Calculated properties

unterminated rutile GeO2(110), recoil ejection of Ge from the surface, kick along the outward normal to the Ge atom, which has 6 Ge-O bonds to the surface and lies 1.09 Å below the highest atom, 1.07 nm² cell at 0 K, one trajectory after a recoil of 9.053 eV, the departing fragment being the kicked atoms with any ligands that hung on them, less any that have broken away by r²SCAN molecular dynamics (remark: may be off, as the trajectory didn't conserve energy well) -> rise of the departing fragment (at 10.76 fs) 0.50 Å, rise of the departing fragment (at 25.04 fs) 1.03 Å, rise of the departing fragment (at 42.11 fs) 1.56 Å, rise of the departing fragment (at 60.11 fs) 2.02 Å, rise of the departing fragment (at 87.11 fs) 2.53 Å, rise of the departing fragment (at 132.11 fs) 3.01 Å
fluorinated monoclinic HfO2(001), with 7.6 bridging F per nm², then modified (added HF: 0.9 per nm²), recoil ejection of HfF3 from the surface, kick along the outward normal to the group HfF3 as a whole with ligands that it shared with its neighbours, which has 4 Hf-O and 2 F-Hf bonds to the surface and whose Hf lies 1.74 Å below the highest atom, 1.06 nm² cell at 0 K, one trajectory after a recoil of 11.89 eV, the departing fragment being the kicked atoms with any ligands that hung on them, less any that have broken away by r²SCAN molecular dynamics (remark: may be off, as the trajectory didn't conserve energy well) -> rise of the departing fragment (at 218.21 fs) 3.50 Å, rise of the departing fragment (at 300.71 fs) 4.00 Å, rise of the departing fragment (at 419.23 fs) 4.50 Å
α-quartz SiO2(0001) with 9.7 F per nm², recoil ejection of SiF2 from the surface, kick along the outward normal to the group SiF2 as a whole, which has 2 Si-O bonds to the surface and whose Si lies 1.29 Å below the highest atom, 1.44 nm² cell at 0 K, one trajectory after a recoil of 17.83 eV, the departing fragment being the kicked atoms with any ligands that hung on them, less any that have broken away by r²SCAN molecular dynamics (remark: may be off, as the trajectory didn't conserve energy well) -> rise of the departing fragment (at 7.5 fs) 0.53 Å, rise of the departing fragment (at 16.46 fs) 1.07 Å, rise of the departing fragment (at 26.15 fs) 1.53 Å, rise of the departing fragment (at 42.21 fs) 2.03 Å, rise of the departing fragment (at 79.44 fs) 2.52 Å, rise of the departing fragment (at 157.06 fs) 3.01 Å
p(2×2)-reconstructed Ge(100) slab (initially adsorbate-free, tilted dimers) with O added at a surface density of 1.6 nm⁻², recoil ejection of Ge from the surface, kick along the outward normal to the Ge atom, which has 3 Ge-Ge and 2 Ge-O bonds to the surface and lies 0.82 Å below the highest atom, 1.28 nm² cell at 0 K, one trajectory after a recoil of 5.984 eV, the departing fragment being the kicked atoms with any ligands that hung on them, less any that have broken away by r²SCAN molecular dynamics -> rise of the departing fragment (at 146.99 fs) 3.51 Å, rise of the departing fragment (at 197.99 fs) 4.01 Å, rise of the departing fragment (at 257.98 fs) 4.51 Å
initially bare Ru(0001), then modified (added O: 1.3 per nm²), recoil ejection of RuO from the surface, kick along the outward normal to the group RuO as a whole with ligands that it shared with its neighbours, which has 9 Ru-Ru and 2 O-Ru bonds to the surface and whose Ru lies 1.09 Å below the highest atom, 0.76 nm² cell at 0 K, one trajectory after a recoil of 10.3 eV, the departing fragment being the kicked atoms with any ligands that hung on them, less any that have broken away by r²SCAN molecular dynamics -> rise of the departing fragment (at 14.13 fs) 0.56 Å, rise of the departing fragment (at 28.37 fs) 1.06 Å, rise of the departing fragment (at 44.06 fs) 1.52 Å, rise of the departing fragment (at 64.56 fs) 2.01 Å, rise of the departing fragment (at 88.56 fs) 2.52 Å, rise of the departing fragment (at 115.56 fs) 3.02 Å
O/Al(111) at a coverage of 7.3 atoms/nm², recoil ejection of AlO from the surface, kick along the outward normal to the group AlO as a whole with ligands that it shared with its neighbours, which has 8 Al-Al, 1 Al-O and 2 O-Al bonds to the surface and whose Al lies 0.70 Å below the highest atom, 0.83 nm² cell at 0 K, one trajectory after a recoil of 11.66 eV, the departing fragment being the kicked atoms with any ligands that hung on them, less any that have broken away by r²SCAN molecular dynamics -> rise of the departing fragment (at 7.49 fs) 0.53 Å, rise of the departing fragment (at 15.02 fs) 1.04 Å, rise of the departing fragment (at 22.64 fs) 1.50 Å, rise of the departing fragment (at 32.08 fs) 2.01 Å, rise of the departing fragment (at 43.81 fs) 2.56 Å, rise of the departing fragment (at 56.53 fs) 3.05 Å